First-principles data

When α-PbO2-type GeO2 (space group Pbcn) is calculated with first-order quasi-harmonic phonons in HSE06 (with r2SCAN's k-mesh correction), the highest thermal expansion in any direction at 300 K by HSE06 is 6.3 10⁻⁶/K. We ran r2SCAN+rVV10 on BiNaSe2 (102) (space group I41/amd) and found that its surface energy is 0.43 J/m2. When AgCu3O2 (space group R-3m) (temperature: 600, bands: hse06, carriers: holes, doping: 19) is calculated with perturbation theory (r2SCAN+U), the electronic permittivity, as AMSET was given it is 6.9. We ran PBEsol, at 300 K with vibrations on Zn5Be4Fe3Si6O24 (space group P1) and found that its volume at 300 K with vibrations by PBEsol is 11.20 Å³ per atom.